Simulation summary

| compound | space group | system | method | remark | result |
|---|---|---|---|---|---|
| rutile SnO2 | - | point defect Gd_Sn | HSE06 | - | closest gadolinium–oxygen distance, charge state +1 2.12 Å; off-center distance of the Gd dopant, charge state +1 0.50 Å; closest gadolinium–oxygen distance, charge state 0 2.15 Å; off-center distance of the Gd dopant, charge state 0 0.24 Å; closest gadolinium–oxygen distance, charge state -1 2.22 Å; off-center distance of the Gd dopant, charge state -1 0.00 Å |
| ordered Hf0.5Zr0.5O2 | Cmmm | point defect Gd_Zr | DD-RSH-CAM | - | closest gadolinium–oxygen distance, charge state +1 2.13 Å; off-center distance of the Gd dopant, charge state +1 0.46 Å; closest gadolinium–oxygen distance, charge state 0 2.20 Å; off-center distance of the Gd dopant, charge state 0 0.17 Å; closest gadolinium–oxygen distance, charge state -1 2.24 Å; off-center distance of the Gd dopant, charge state -1 0.00 Å |
| rutile TiO2 | - | point defect Gd_Ti | DD-RSH-CAM | - | closest gadolinium–oxygen distance, charge state +1 2.15 Å; off-center distance of the Gd dopant, charge state +1 0.51 Å; closest gadolinium–oxygen distance, charge state -1 2.17 Å; off-center distance of the Gd dopant, charge state -1 0.23 Å |
| ZnInGaO4 | R3m | Gd on In's site | r2SCAN | this charge state isn't settled | closest gadolinium–oxygen distance, charge state +1 2.27 Å; off-center distance of the Gd dopant, charge state +1 0.20 Å |
| β-Ga2O3 | C2/m | Gd on Ga's site, on the 4i site with 6 O neighbours at a mean 2.00 Å | HSE06 | this charge state isn't settled | closest gadolinium–oxygen distance, charge state +1 2.17 Å; off-center distance of the Gd dopant, charge state +1 0.26 Å; closest gadolinium–oxygen distance, charge state 0 2.17 Å; off-center distance of the Gd dopant, charge state 0 0.22 Å |
| N2 O1 Si2 | Cmc21 | point defect Gd_Si | DD-RSH-CAM | - | closest gadolinium–oxygen distance, charge state +3 2.09 Å; off-center distance of the Gd dopant, charge state +3 2.49 Å; closest gadolinium–oxygen distance, charge state 0 2.07 Å; off-center distance of the Gd dopant, charge state 0 0.95 Å; closest gadolinium–oxygen distance, charge state -1 2.06 Å; off-center distance of the Gd dopant, charge state -1 0.42 Å |
| rhombohedral YOF | R-3m | Gd on Y's site | r2SCAN | - | closest gadolinium–oxygen distance, charge state -1 2.28 Å; off-center distance of the Gd dopant, charge state -1 0.07 Å; closest gadolinium–oxygen distance, charge state -2 2.27 Å; off-center distance of the Gd dopant, charge state -2 0.13 Å |
| hexagonal La2O3 | - | point defect Gd_La | r2SCAN | this charge state isn't settled | closest gadolinium–oxygen distance, charge state -1 2.23 Å; off-center distance of the Gd dopant, charge state -1 0.08 Å |
| polar orthorhombic HfO2 | Pca21 | point defect Gd_Hf | HSE06 | - | closest gadolinium–oxygen distance, charge state +1 2.13 Å; off-center distance of the Gd dopant, charge state +1 0.25 Å; closest gadolinium–oxygen distance, charge state -1 2.17 Å; off-center distance of the Gd dopant, charge state -1 0.07 Å |